compound	space group	case	theory	spin-up minus spin-down electron count in the atom's Voronoi cell [electrons]
diamond cubic elemental silicon	Fd-3m, No. 227	interstitial Os atom, charge 0, spin 1, about Td symmetry, nucleus: Si with 4 Si at 2.36 Å, 6.08 Å from the atom with the most spin, mean of 24 alike	r²SCAN on HSE06 geometries	0.005
4H-carborundum	-	B-N pair (B_{C}–N_{C}), 4H polytype, charge +1, spin 1/2, on the hexagonal site of C and the quasi-cubic site of C, about C1 symmetry, nucleus: Si with 2 C at 1.87 Å, 1 N at 1.91 Å and 1 B at 1.92 Å, 1.92 Å from the atom with the most spin	DD-PBE0 on HSE06 geometries	0.006